First-principles data

| Crystal | Symmetry | measured | Theory | Result |
|---|---|---|---|---|
| monoclinic TlCdIBr$_2$ | #11 | - | r²SCAN+rVV10 shifted to the HSE06 gap | direct optical absorption onset E$_{onset}$ at 1 μm⁻¹ 3.90 eV; calculated excess of the optical onset over the energy gap 0.44 eV; direct optical absorption onset E$_{onset}$ at 10 μm⁻¹ 4.22 eV; direct contribution to the absorption coefficient at 589 nm 0.00 per μm; ideal solar cell efficiency for a 0.5 μm thick absorber with direct absorption only 0.2 % |
| cubic Sc$_{12}$Ni$_6$Sb | #204 | - | r2SCAN | volume per atom 19.3 Å³/atom |
| triclinic (2,2'-bipyridine)tetrachloroplatinum(IV) | #2 | - | r²SCAN+SOC | magnitude of the valence-band spin splitting 0.00 meV; α (VB spin splitting) 0.00 eV Å; SOC-induced conduction-band spin splitting 0.00 meV; linear spin-splitting coefficient of the conduction band 0.00 eV Å |
| Ba2Mg12In7 | P-3 | - | r2SCAN | ρλ along the worst axis 32.6 ×10⁻¹⁶ Ω m² |
| bct tin | #139 | - | r2SCAN | σ$_{abs}$/V for a small spherical nanoparticle in water at λ = 400–700 nm 4.7 μm²/μm³; σ$_{abs}$/V for a small spherical nanoparticle in water at λ = 700–1350 nm 1.2 μm²/μm³ |
| monoclinic BaPdO(AsO$_4$) | #15 | - | r2SCAN | calculated smallest direct gap 0.25 eV |
| β-indium sulfide | - | band gap 2.0 eV (β, direct) | HSE06 | calculated VBM–CBM gap 1.87 eV |
| tetragonal Ca$_5$Zn$_4$Al | #123 | - | r2SCAN | electric field gradient (EFG) V$_{zz}$ at aluminum nuclei -0.88 ×10²¹ V/m²; electric field gradient asymmetry η at the aluminum nucleus 0.00; absolute value of eQV_zz/h at the aluminum nucleus 3.13 MHz; highest nuclear quadrupole resonance frequency of aluminum 0.940 MHz |